Relaxed structures from a DFT study of these cases:
- N on Si's site with added H near the interface of nitrided SiO2 on Si(001)
- N on Si's site near the interface of nitrided SiO2 on Si(001)

They can include metastable forms and reference structures, such as a clean host or a free molecule. Learned potentials proposed many of the starting structures, and made any amorphous part.

A periodic cell (H5N10O79Si168, charge -3), relaxed in r2SCAN:
262
Lattice="12.1738 0 0 0 12.1738 0 0.1774 0.0424 29.7856" pbc="T T T"
O 0.745 5.754 0.127
O 4.869 9.848 0.155
O 7.22 2.59 0.287
Si 10.705 11.714 0.34
Si 1.625 0.282 0.378
Si 8.768 3.043 0.572
O 1.296 3.384 0.622
Si 4.033 5.373 0.56
Si 10.773 7.874 0.596
Si 6.368 10.36 0.614
Si 5.791 1.913 0.676
Si 8.496 6.996 0.732
Si 3.426 9.277 0.724
Si 0.066 6.327 1.561
Si 9.793 1.251 1.74
Si 1.413 2.2 1.755
Si 10.942 9.866 1.81
Si 4.856 3.656 1.912
Si 8.608 4.963 1.888
Si 3.754 7.286 1.875
Si 7.349 8.638 1.908
Si 6.11 0.032 2.005
Si 2.426 10.928 1.971
Si 11.644 1.839 3.105
Si 10.552 5.443 3.098
Si 1.83 6.748 3.122
Si 8.029 0.614 3.229
Si 6.74 4.32 3.204
Si 5.555 7.912 3.246
Si 0.594 10.3 3.246
Si 3.076 2.965 3.258
Si 9.165 9.278 3.253
Si 4.245 11.637 3.307
Si 0.036 0.022 4.532
Si 7.379 2.475 4.544
Si 11.045 3.646 4.531
Si 2.422 4.878 4.492
Si 9.847 7.321 4.456
Si 6.139 6.098 4.611
Si 1.242 8.499 4.587
Si 4.896 9.752 4.576
Si 3.698 1.241 4.699
Si 8.575 11.021 4.671
Si 9.203 3.077 5.912
Si 0.653 4.271 5.924
Si 4.259 5.482 5.893
Si 8.014 6.711 5.884
Si 11.594 7.91 5.928
Si 3.076 9.128 5.929
Si 1.831 0.617 5.965
Si 5.572 1.86 5.96
Si 6.72 10.37 5.953
Si 10.429 11.608 5.969
Si 6.132 0.019 7.312
Si 9.799 1.257 7.302
Si 1.249 2.463 7.31
Si 4.9 3.684 7.29
Si 8.587 4.903 7.286
Si 12.208 6.094 7.293
Si 3.671 7.298 7.282
Si 7.36 8.518 7.269
Si 11.013 9.746 7.296
Si 2.465 10.95 7.294
Si 7.974 0.613 8.648
Si 6.732 4.307 8.638
Si 5.512 7.911 8.622
Si 9.177 9.126 8.646
Si 4.292 11.581 8.646
Si 11.605 1.866 8.682
Si 3.078 3.068 8.668
Si 10.398 5.513 8.674
Si 1.856 6.7 8.668
Si 0.663 10.334 8.669
Si 3.665 1.22 10.005
Si 7.339 2.448 9.971
Si 11.019 3.705 10.036
Si 6.105 6.119 10.028
Si 1.25 8.514 10.05
Si 4.88 9.736 9.993
Si 8.56 10.936 10.002
Si 0.06 12.18 10
Si 2.485 4.898 10.057
Si 9.799 7.335 10.061
Si 5.5 1.852 11.319
Si 9.157 3.092 11.322
Si 6.715 10.318 11.346
Si 10.408 11.532 11.327
Si 1.856 0.626 11.402
Si 0.663 4.291 11.425
Si 4.303 5.533 11.441
Si 7.933 6.728 11.38
Si 3.079 9.113 11.401
Si 11.632 7.91 11.466
Si 9.817 1.23 12.579
Si 6.06 12.16 12.634
Si 4.878 3.632 12.721
Si 8.505 4.885 12.72
Si 1.341 2.468 12.765
Si 0.107 6.1 12.849
Si 7.301 8.523 12.782
Si 11.009 9.779 12.805
Si 2.404 10.931 12.754
Si 3.615 7.339 12.853
Si 7.951 0.661 13.827
Si 11.61 1.81 13.978
Si 10.342 5.448 14.046
Si 4.259 11.51 14.044
Si 6.693 4.241 14.097
Si 9.14 9.17 14.114
Si 3.086 3.257 14.167
Si 5.493 7.907 14.204
Si 1.934 6.5 14.318
Si 0.62 10.394 14.264
Si 3.81 1.271 15.251
Si 7.49 2.392 15.329
Si 11.188 3.674 15.332
Si 8.554 11.154 15.288
Si 9.668 7.238 15.387
Si 5.854 5.915 15.533
Si 1.164 8.451 15.529
Si 12.264 0.178 15.566
Si 4.92 9.815 15.566
N 0.529 4.227 15.704
Si 5.793 1.297 16.538
Si 9.495 2.515 16.622
Si 6.614 11.222 16.637
Si 10.155 0.076 16.661
Si 7.74 6.872 16.689
Si 2.054 1.047 16.758
Si 1.742 4.138 16.819
Si 3.74 5.6 16.831
Si 11.347 8.021 16.842
Si 3.121 8.788 16.826
O 7.151 8.429 16.994
H 10.776 9.393 16.986
O 3.539 7.235 17.124
O 1.945 2.561 17.389
H 5.591 1.829 17.916
O 2.41 12.16 17.987
O 9.041 3.255 18.087
O 1.154 4.938 18.154
N 9.985 11.384 18.215
N 7.211 10.802 18.307
O 4.189 5.181 18.4
O 0.444 10.515 18.355
Si 7.05 9.101 18.477
N 3.01 9.467 18.469
Si 1.99 10.818 18.781
Si 8.407 6.677 18.973
Si 8.487 11.68 19.044
O 5.602 8.764 19.084
Si 11.214 7.459 19.202
Si 11.217 10.599 19.156
O 8.201 1.11 19.276
O 8.187 8.291 19.333
Si 8.402 2.714 19.466
N 9.956 6.202 19.643
Si 4.098 8.772 19.635
Si 0.956 5.28 19.684
O 7.161 5.91 19.658
O 0.423 6.826 19.813
O 6.938 3.322 19.885
Si 3.835 5.637 19.903
N 10.982 9.035 20.009
O 3.779 7.251 20.091
O 11.925 4.374 20.312
O 2.383 5.11 20.442
O 1.973 11.08 20.39
O 11.354 11.707 20.369
Si 6.582 4.745 20.588
O 8.762 11.167 20.575
Si 10.392 4.813 20.666
N 9.425 3.3 20.771
O 5.001 4.948 20.814
O 4.078 9.706 20.981
Si 10.09 11.678 21.379
Si 2.912 10.626 21.614
Si 10.745 9.029 21.729
O 7.391 4.94 21.996
O 9.837 0.893 22.084
O 10.485 5.349 22.233
O 9.438 8.197 22.209
Si 9.331 2.404 22.273
O 3.444 11.99 22.312
O 10.478 10.501 22.397
O 12.034 8.486 22.567
O 2.159 9.748 22.741
O 7.871 2.236 23.024
O 5.844 0.534 23.067
O 10.393 3.009 23.325
Si 7.089 5.631 23.414
Si 4.308 0.342 23.549
Si 10.994 4.492 23.508
O 5.489 5.562 23.508
O 0.432 4.447 23.601
O 7.503 7.19 23.577
Si 0.943 9.129 23.579
Si 8.799 8.166 23.7
Si 7 1.237 23.966
O 2.922 5.238 23.995
O 3.86 1.79 24.161
O 8.416 9.639 24.302
O 0.367 10.289 24.542
O 7.905 0.06 24.561
O 7.792 4.757 24.587
Si 4.388 5.441 24.644
H 9.755 7.562 24.622
O 1.428 7.937 24.566
Si 1.588 4.649 24.698
O 4.185 11.411 24.734
O 10.386 5.031 24.908
Si 8.74 10.993 25.144
O 10.29 11.468 25.082
O 6.2 1.968 25.223
Si 4.645 2.469 25.438
O 1.887 3.305 25.542
O 4.675 4.092 25.5
O 4.499 6.801 25.518
Si 9.001 4.629 25.656
Si 11.665 10.923 25.723
O 1.128 5.673 25.839
Si 0.912 7.244 25.933
O 5.38 9.396 25.889
Si 4.379 10.664 26.136
O 11.516 7.435 26.223
O 9.084 3.132 26.265
Si 5.274 7.868 26.463
O 0.363 12.048 26.483
O 2.998 10.016 26.703
O 8.372 10.762 26.701
O 6.749 7.341 26.783
N 3.783 2.05 26.895
O 8.746 5.644 26.869
O 11.261 9.876 26.879
Si 2.295 2.937 27.069
O 1.715 7.799 27.208
O 9.222 8.192 27.232
O 4.869 11.757 27.245
Si 10.82 8.4 27.312
O 10.808 1.475 27.479
Si 8.158 7.005 27.484
Si 9.408 2.255 27.599
O 1.16 2.016 27.715
Si 2.881 8.754 27.728
Si 12.255 0.833 27.764
H 7.277 1.345 27.823
O 4.313 7.976 27.766
N 8.242 1.04 27.853
Si 4.217 0.851 28.05
O 2.338 4.246 28.044
Si 8.452 11.539 28.123
O 9.55 3.301 28.844
O 11.35 8.097 28.791
O 9.876 11.319 28.888
O 2.95 0.413 28.961
O 5.354 1.483 29.009
O 7.303 10.842 29.022
O 7.934 6.808 29.054
H 5.106 5.608 29.172
O 2.567 9.199 29.232
N 0.223 0.098 29.341
Si 2.094 4.69 29.61

A periodic cell (H5N10O79Si168, charge -3), relaxed in r2SCAN:
262
Lattice="12.1738 0 0 0 12.1738 0 0.1774 0.0424 29.7856" pbc="T T T"
O 0.752 5.75 0.128
O 4.874 9.849 0.152
O 7.226 2.587 0.283
Si 10.714 11.714 0.343
Si 1.633 0.28 0.377
Si 8.772 3.044 0.579
O 1.311 3.379 0.621
Si 4.042 5.373 0.565
Si 10.781 7.87 0.588
Si 6.372 10.362 0.616
Si 5.798 1.913 0.682
Si 8.508 7 0.731
Si 3.433 9.275 0.726
Si 0.065 6.324 1.56
Si 9.797 1.249 1.742
Si 1.421 2.194 1.756
Si 10.944 9.858 1.807
Si 4.863 3.656 1.916
Si 8.609 4.966 1.889
Si 3.759 7.284 1.878
Si 7.352 8.637 1.905
Si 6.114 0.031 2.009
Si 2.428 10.925 1.973
Si 11.649 1.836 3.103
Si 10.551 5.447 3.1
Si 1.831 6.742 3.12
Si 8.034 0.609 3.23
Si 6.748 4.317 3.207
Si 5.561 7.907 3.247
Si 9.17 9.268 3.249
Si 0.594 10.294 3.244
Si 3.082 2.96 3.261
Si 4.248 11.633 3.309
Si 0.036 0.018 4.529
Si 7.382 2.468 4.543
Si 11.04 3.641 4.527
Si 2.424 4.872 4.492
Si 9.841 7.313 4.46
Si 6.14 6.094 4.617
Si 1.239 8.491 4.585
Si 4.897 9.744 4.576
Si 3.702 1.237 4.703
Si 8.573 11.008 4.668
Si 9.202 3.07 5.911
Si 0.65 4.263 5.92
Si 4.259 5.475 5.897
Si 8.011 6.708 5.898
Si 11.59 7.904 5.927
Si 3.074 9.12 5.928
Si 1.833 0.61 5.963
Si 5.577 1.85 5.967
Si 6.718 10.36 5.955
Si 10.428 11.597 5.965
Si 9.79 1.245 7.296
Si 1.247 2.455 7.307
Si 4.896 3.674 7.293
Si 8.577 4.891 7.288
Si 12.204 6.087 7.29
Si 3.667 7.292 7.284
Si 7.349 8.514 7.283
Si 11.012 9.738 7.298
Si 2.463 10.943 7.291
Si 6.124 12.176 7.317
Si 7.967 0.6 8.648
Si 6.724 4.301 8.647
Si 5.502 7.905 8.635
Si 11.599 1.847 8.67
Si 3.074 3.053 8.67
Si 10.392 5.503 8.666
Si 1.851 6.688 8.666
Si 9.174 9.131 8.651
Si 0.665 10.323 8.67
Si 4.289 11.552 8.65
Si 3.664 1.197 9.999
Si 7.33 2.434 9.97
Si 11.008 3.684 10.015
Si 6.078 6.109 10.04
Si 9.78 7.324 10.048
Si 4.852 9.706 10.023
Si 8.56 10.94 10.022
Si 12.232 12.168 9.999
Si 2.483 4.885 10.055
Si 1.266 8.507 10.05
Si 5.494 1.832 11.316
Si 9.151 3.085 11.313
Si 6.705 10.308 11.347
Si 1.863 0.583 11.396
Si 0.653 4.256 11.399
Si 7.91 6.731 11.378
Si 11.615 7.934 11.425
Si 10.413 11.556 11.352
Si 4.279 5.528 11.468
Si 3.079 9.017 11.466
Si 9.848 1.273 12.617
Si 6.072 12.154 12.636
Si 1.382 2.446 12.745
Si 4.876 3.614 12.712
Si 8.445 4.865 12.695
Si 12.167 6.079 12.754
Si 7.258 8.512 12.791
Si 10.986 9.768 12.797
Si 2.407 10.879 12.754
Si 3.483 7.209 12.974
Si 7.965 0.68 13.832
Si 11.673 1.864 14.016
Si 10.263 5.48 13.982
Si 4.266 11.493 14.034
Si 6.673 4.224 14.1
Si 9.109 9.183 14.108
Si 3.119 3.231 14.172
Si 5.435 7.883 14.198
Si 0.616 10.305 14.249
Si 1.505 6.131 14.551
Si 3.845 1.252 15.241
Si 7.539 2.418 15.341
Si 11.3 3.844 15.278
Si 8.56 11.175 15.293
Si 9.646 7.256 15.376
Si 0.092 0.122 15.523
N 0.656 4.713 15.539
Si 5.887 5.924 15.528
Si 1.096 8.345 15.572
Si 4.91 9.809 15.561
Si 5.825 1.307 16.543
Si 9.594 2.593 16.613
Si 6.615 11.228 16.634
Si 10.181 0.105 16.656
Si 2.023 1.034 16.67
Si 1.831 4.231 16.715
Si 7.743 6.888 16.701
Si 3.1 8.79 16.809
Si 3.837 5.633 16.855
Si 11.28 8.056 16.864
O 7.151 8.443 17.001
H 10.685 9.418 17.013
O 1.751 2.603 17.123
O 3.572 7.252 17.125
H 5.593 1.829 17.92
O 2.367 0.057 17.978
O 9.099 3.292 18.083
O 1.169 4.888 18.097
N 10 11.424 18.214
O 0.443 10.532 18.345
N 7.222 10.823 18.303
O 4.239 5.191 18.413
N 3.002 9.501 18.447
Si 7.053 9.125 18.48
Si 1.986 10.862 18.763
Si 8.403 6.705 18.988
Si 8.496 11.712 19.034
O 5.599 8.798 19.078
O 8.207 1.145 19.247
Si 11.196 7.476 19.196
Si 11.221 10.618 19.157
O 8.191 8.321 19.339
Si 8.425 2.746 19.449
Si 0.96 5.28 19.618
Si 4.091 8.802 19.618
O 7.143 5.964 19.677
N 9.949 6.221 19.657
O 0.43 6.828 19.73
O 6.961 3.37 19.848
Si 3.847 5.661 19.907
N 10.986 9.051 20.011
O 3.778 7.275 20.071
O 11.926 4.387 20.259
O 2.382 5.125 20.391
O 1.984 11.127 20.37
O 11.365 11.718 20.375
Si 6.588 4.771 20.587
O 8.766 11.203 20.566
Si 10.403 4.825 20.66
N 9.435 3.316 20.769
O 5.003 4.966 20.826
O 4.067 9.73 20.966
Si 10.097 11.696 21.379
Si 2.905 10.655 21.601
Si 10.741 9.041 21.731
O 7.403 4.946 21.992
O 9.854 0.913 22.079
O 10.524 5.355 22.224
O 9.434 8.208 22.205
Si 9.333 2.418 22.271
O 3.443 12.009 22.312
O 10.471 10.514 22.395
O 12.028 8.495 22.568
O 2.141 9.77 22.713
O 7.871 2.24 23.013
O 5.846 0.539 23.066
O 10.39 3.024 23.326
Si 7.103 5.632 23.416
Si 11.012 4.498 23.508
O 5.504 5.553 23.51
Si 4.311 0.349 23.553
O 0.449 4.435 23.597
O 7.506 7.194 23.576
Si 0.943 9.142 23.573
Si 8.8 8.173 23.701
Si 7.004 1.242 23.964
O 2.937 5.238 23.993
O 3.866 1.798 24.166
O 8.419 9.645 24.304
O 0.37 10.298 24.54
O 7.914 0.066 24.553
O 7.816 4.759 24.58
Si 4.401 5.443 24.647
H 9.761 7.566 24.615
O 1.444 7.95 24.551
Si 1.601 4.65 24.697
O 4.187 11.412 24.73
O 10.405 5.043 24.905
Si 8.745 11 25.146
O 10.295 11.473 25.08
O 6.209 1.974 25.22
Si 4.653 2.474 25.445
O 1.899 3.311 25.546
O 4.685 4.097 25.507
O 4.514 6.807 25.511
Si 9.022 4.636 25.656
Si 11.671 10.933 25.725
O 1.133 5.684 25.824
Si 0.925 7.257 25.92
O 5.389 9.402 25.883
Si 4.388 10.669 26.135
O 11.53 7.457 26.204
O 9.104 3.14 26.267
Si 5.288 7.874 26.46
O 0.371 12.06 26.477
O 3.009 10.021 26.705
O 8.375 10.77 26.701
O 6.763 7.349 26.776
N 3.793 2.054 26.9
O 8.761 5.655 26.863
O 11.27 9.889 26.883
Si 2.305 2.941 27.075
O 1.731 7.803 27.195
O 9.235 8.2 27.224
O 4.88 11.764 27.238
Si 10.834 8.409 27.308
O 10.816 1.48 27.48
Si 8.172 7.013 27.482
Si 9.418 2.261 27.603
O 1.168 2.02 27.716
Si 2.893 8.756 27.727
Si 12.264 0.837 27.766
N 8.249 1.046 27.849
H 7.284 1.355 27.839
O 4.326 7.979 27.761
O 2.348 4.252 28.045
Si 4.225 0.852 28.053
Si 8.457 11.546 28.126
O 9.555 3.305 28.849
O 11.367 8.094 28.781
O 9.882 11.324 28.888
O 2.956 0.407 28.956
O 5.359 1.482 29.014
O 7.306 10.851 29.023
O 7.945 6.813 29.05
H 5.113 5.607 29.176
O 2.576 9.193 29.231
N 0.231 0.097 29.338
Si 2.104 4.69 29.614

A periodic cell (H5N10O79Si168, charge -2, net moment 1 μB), relaxed in r2SCAN:
262
Lattice="12.1738 0 0 0 12.1738 0 0.1774 0.0424 29.7856" pbc="T T T"
O 0.739 5.748 0.137
O 4.869 9.842 0.161
O 7.221 2.579 0.305
Si 10.703 11.713 0.335
Si 1.626 0.277 0.379
Si 8.768 3.038 0.574
O 1.293 3.384 0.632
Si 4.032 5.369 0.563
Si 10.774 7.87 0.594
Si 6.367 10.359 0.611
Si 5.789 1.905 0.682
Si 8.493 6.988 0.726
Si 3.424 9.27 0.72
Si 0.068 6.323 1.568
Si 9.793 1.245 1.743
Si 1.413 2.195 1.758
Si 10.94 9.864 1.809
Si 4.854 3.652 1.915
Si 8.604 4.958 1.891
Si 3.752 7.281 1.877
Si 7.346 8.631 1.903
Si 6.106 0.024 2.011
Si 2.424 10.919 1.971
Si 11.642 1.829 3.111
Si 10.55 5.429 3.102
Si 1.833 6.741 3.128
Si 8.027 0.603 3.231
Si 6.736 4.311 3.212
Si 5.554 7.904 3.246
Si 9.162 9.269 3.249
Si 0.592 10.29 3.246
Si 3.076 2.957 3.262
Si 4.241 11.627 3.31
Si 0.033 0.01 4.537
Si 7.371 2.46 4.55
Si 11.042 3.634 4.535
Si 2.42 4.869 4.498
Si 9.844 7.313 4.459
Si 6.136 6.091 4.613
Si 1.24 8.491 4.589
Si 4.892 9.741 4.577
Si 3.696 1.231 4.7
Si 8.572 11.007 4.67
Si 9.196 3.063 5.913
Si 0.649 4.261 5.927
Si 4.257 5.471 5.897
Si 8.012 6.705 5.888
Si 11.592 7.901 5.928
Si 3.072 9.118 5.931
Si 1.831 0.606 5.966
Si 5.566 1.841 5.97
Si 6.715 10.357 5.952
Si 10.425 11.592 5.967
Si 9.791 1.238 7.298
Si 1.246 2.45 7.31
Si 4.896 3.67 7.295
Si 8.579 4.891 7.288
Si 12.204 6.085 7.292
Si 3.667 7.288 7.285
Si 7.354 8.513 7.279
Si 11.013 9.734 7.299
Si 2.464 10.94 7.293
Si 6.122 12.166 7.324
Si 7.968 0.595 8.65
Si 6.724 4.299 8.648
Si 5.503 7.899 8.633
Si 9.174 9.132 8.649
Si 11.599 1.842 8.671
Si 3.074 3.048 8.672
Si 10.392 5.502 8.667
Si 1.852 6.685 8.667
Si 0.666 10.322 8.668
Si 4.286 11.539 8.664
Si 3.668 1.194 9.999
Si 7.336 2.432 9.967
Si 11.01 3.682 10.014
Si 6.078 6.107 10.041
Si 9.772 7.325 10.044
Si 1.264 8.505 10.046
Si 4.852 9.69 10.034
Si 8.563 10.939 10.023
Si 0.06 12.165 9.998
Si 2.484 4.883 10.054
Si 5.501 1.83 11.313
Si 9.154 3.084 11.312
Si 6.707 10.307 11.348
Si 1.867 0.58 11.392
Si 0.655 4.25 11.397
Si 7.908 6.731 11.379
Si 11.604 7.948 11.411
Si 10.415 11.559 11.353
Si 4.28 5.515 11.47
Si 3.064 9.003 11.478
Si 9.855 1.276 12.619
Si 6.08 12.155 12.637
Si 1.393 2.441 12.743
Si 4.884 3.604 12.713
Si 8.439 4.862 12.691
Si 12.135 6.082 12.721
Si 7.257 8.513 12.792
Si 10.983 9.772 12.796
Si 2.412 10.88 12.755
Si 3.482 7.183 12.995
Si 7.973 0.682 13.833
Si 11.687 1.868 14.013
Si 10.252 5.484 13.976
Si 4.276 11.487 14.032
Si 6.678 4.22 14.101
Si 9.107 9.187 14.109
Si 3.132 3.208 14.173
Si 5.437 7.879 14.211
Si 0.616 10.316 14.242
Si 1.444 6.199 14.524
Si 3.863 1.244 15.243
Si 7.556 2.422 15.341
Si 11.323 3.863 15.259
Si 8.567 11.18 15.295
Si 9.651 7.263 15.373
Si 0.101 0.129 15.524
N 0.683 4.754 15.501
Si 5.91 5.926 15.533
Si 1.089 8.375 15.595
Si 4.917 9.81 15.564
Si 5.843 1.311 16.545
Si 9.613 2.609 16.619
Si 6.625 11.23 16.638
Si 10.193 0.108 16.66
Si 2.033 1.043 16.668
Si 1.853 4.251 16.684
Si 7.757 6.894 16.708
Si 3.107 8.799 16.816
Si 3.868 5.642 16.866
Si 11.271 8.069 16.871
O 7.157 8.445 17.003
H 10.676 9.431 17.003
O 1.756 2.623 17.088
O 3.573 7.255 17.111
H 5.599 1.838 17.918
O 2.365 0.07 17.979
O 9.107 3.301 18.083
O 1.182 4.906 18.063
N 10.007 11.428 18.213
O 0.447 10.537 18.345
N 7.23 10.825 18.302
O 4.259 5.193 18.415
N 3.007 9.509 18.448
Si 7.056 9.128 18.484
Si 1.989 10.871 18.766
Si 8.406 6.708 18.996
Si 8.502 11.717 19.034
O 5.599 8.803 19.075
O 8.213 1.151 19.233
Si 11.196 7.482 19.201
Si 11.227 10.623 19.162
O 8.192 8.325 19.343
Si 8.43 2.75 19.448
Si 0.964 5.282 19.591
Si 4.093 8.807 19.623
O 7.144 5.963 19.672
N 9.954 6.226 19.656
O 0.436 6.83 19.712
O 6.965 3.372 19.844
Si 3.852 5.662 19.908
N 10.99 9.055 20.013
O 3.78 7.277 20.064
O 11.928 4.385 20.222
O 2.383 5.121 20.368
O 1.988 11.132 20.371
O 11.369 11.723 20.377
Si 6.591 4.772 20.587
O 8.771 11.208 20.564
Si 10.413 4.823 20.651
N 9.439 3.318 20.766
O 5.006 4.968 20.827
O 4.066 9.731 20.971
Si 10.099 11.701 21.382
Si 2.906 10.659 21.607
Si 10.743 9.045 21.736
O 7.406 4.95 21.99
O 9.85 0.916 22.08
O 10.545 5.352 22.212
O 9.436 8.209 22.207
Si 9.33 2.422 22.272
O 3.445 12.013 22.314
O 10.471 10.517 22.397
O 12.031 8.498 22.568
O 2.14 9.775 22.719
O 7.867 2.245 23.011
O 5.846 0.54 23.072
O 10.385 3.028 23.326
Si 7.102 5.634 23.415
Si 11.019 4.497 23.503
O 5.505 5.546 23.513
Si 4.311 0.353 23.556
O 0.455 4.425 23.594
O 7.503 7.196 23.572
Si 0.945 9.141 23.577
Si 8.796 8.176 23.7
Si 7.005 1.246 23.966
O 2.938 5.232 23.996
O 3.868 1.801 24.171
O 8.412 9.649 24.299
O 0.37 10.292 24.55
O 7.921 0.075 24.554
O 7.819 4.762 24.578
Si 4.401 5.441 24.649
H 9.754 7.573 24.62
O 1.442 7.946 24.554
Si 1.602 4.644 24.696
O 4.182 11.416 24.734
O 10.41 5.05 24.897
Si 8.741 11.001 25.143
O 10.294 11.464 25.092
O 6.21 1.976 25.226
Si 4.655 2.476 25.449
O 4.684 4.098 25.518
O 4.513 6.807 25.51
O 1.896 3.307 25.551
Si 9.028 4.639 25.648
Si 11.671 10.926 25.734
O 1.127 5.677 25.821
Si 0.922 7.25 25.92
O 5.386 9.402 25.885
Si 4.382 10.666 26.134
O 11.527 7.452 26.213
O 9.11 3.144 26.263
Si 5.286 7.874 26.458
O 0.369 12.057 26.486
O 3.002 10.015 26.702
O 8.363 10.769 26.699
O 6.762 7.348 26.775
N 3.791 2.054 26.905
O 8.77 5.657 26.859
O 11.277 9.885 26.9
Si 2.302 2.938 27.077
O 1.728 7.791 27.199
O 9.232 8.203 27.237
O 4.87 11.757 27.247
Si 10.832 8.404 27.313
O 10.814 1.482 27.493
Si 8.171 7.011 27.476
Si 9.415 2.264 27.597
O 1.169 2.017 27.729
Si 2.889 8.749 27.722
Si 12.261 0.837 27.769
N 8.245 1.049 27.846
H 7.28 1.355 27.806
O 4.325 7.977 27.763
Si 4.219 0.848 28.053
O 2.337 4.25 28.051
Si 8.448 11.548 28.119
O 9.545 3.307 28.848
O 11.356 8.081 28.792
O 9.872 11.322 28.887
O 2.954 0.409 28.969
O 5.357 1.476 29.015
O 7.942 6.8 29.046
O 7.301 10.854 29.025
H 5.106 5.607 29.177
O 2.569 9.188 29.228
N 0.223 0.096 29.346
Si 2.091 4.688 29.615
